Simulation summary

When an O atom (bonded to 1 In, 1 Ga and 1 Zn; 2.44 Å from the defect) at an O vacancy holding one H (charge -1; as H on metal; the missing O was bonded to 1 Ga and 2 Zn; nearest metals Ga at 1.6 Å, Zn at 2.4 Å, Zn at 2.8 Å, Zn at 3.3 Å and Ga at 3.3 Å) in InGaZnO$_4$ in a low-density amorphous state at 5.53 g/cm³ is calculated with HSE06 on r2SCAN geometries (remark: such values missed their lab check; a learned potential made the glass; metals trap two of the electrons, and in HSE06 such forms are almost never as stable as charge +1), the ¹⁷O quadrupole coupling constant (C_Q) is 4.58 MHz.
When an O atom (bonded to 2 In, 1 Ga and 1 Zn; 3.57 Å from the defect) at an O vacancy holding one H (charge +1; as H on metal; the missing O was bonded to 2 In and 2 Zn; nearest metals In at 1.9 Å, Zn at 1.9 Å, In at 2.4 Å, Zn at 2.4 Å and Zn at 3.7 Å) in amorphous In-Ga-Zn oxide (In:Ga:Zn = 2:1:3) is calculated with HSE06 on r2SCAN geometries (remark: such values missed their lab check; a learned potential made the glass), the ¹⁷O quadrupole coupling constant (C_Q) is -2.08 MHz.